Simulation summary

compound & space group & theory & magnetic moment per atom [μB/atom] \\
\hline
Pt$_{2}$NiGe & I4/mcm & DFT-r2SCAN & 0.0 \\
Fr$_{2}$NpF$_{6}$ & P$\bar{3}$m1 & r²SCAN+U & 0.3 \\